DFT results

Calculations on a gallium-for-molybdenum substitution in Mo₃Si (trimolybdenum silicide) (Pm-3n, #223) (rich limits from the elemental reference phases or the onset of spontaneous vacancy formation, neglecting secondary compound phases) with RPBE on r2SCAN geometries (remark: not checked against measurements) yield a solution energy of Ga under Mo-rich conditions, relative to bulk Ga of 1.73 eV and a solution energy of Ga under Si-rich conditions, relative to bulk Ga of 1.33 eV.
Calculations on a scandium-for-silicon substitution in NbSi₂ (niobium disilicide) (P6₂22, #180) (rich limits from the elemental reference phases or the onset of spontaneous vacancy formation, neglecting secondary compound phases) with RPBE on r2SCAN geometries (remark: not checked against measurements) yield a solution energy of Sc under Nb-rich conditions, relative to bulk Sc of 0.53 eV and a solution energy of Sc under Si-rich conditions, relative to bulk Sc of 1.32 eV.
Calculations on an interstitial iridium atom in VN (vanadium(III) nitride) (P-6m2, #187) with PBEsol on r2SCAN geometries (remark: not checked against measurements; it pushes an atom of N off its site) yield a dissolution energy of Ir, referenced to bulk Ir of 13.49 eV.
Calculations on one fluorine atom captured by a single vacancy in Au (gold) (Fm-3m, #225) (F coordinated by 12 Au, vacancy formation energy included, F referenced to gas-phase F₂) with PBEsol on rescaled r2SCAN geometries (remark: not checked against measurements) yield a heat of solution without zero-point correction of -0.65 eV.